DFT results

With DFT-r2SCAN, we obtain for HgRa2F8 [Immm, orthorhombic] a net moment of 0.06 μB/atom.